First-principles data

crystal	system	functional	remark	NQCC C_Q for ¹⁷O [MHz]	EFG tensor asymmetry
low-density amorphous structure of InGaZnO₄ at 5.53 grams per cubic centimetre	O atom (neighbours In at 2.03 Å (which has 6 O), In at 2.04 Å (5 O), In at 2.07 Å (5 O); 2.66 Å from the defect) at interstitial H (charge -1; as H on metal; nearest metals In at 1.8 Å, In at 2.1 Å, Zn at 2.9 Å, In at 3.4 Å and In at 3.5 Å)	LAK on r2SCAN geometries	such values missed their lab check; a learned potential made the glass; usually not the lowest form at this charge	4.71	0.31